Calculated properties

When MgRbSb (No. 129) is calculated with mBJ, the electron effective mass is 0.32 m_e.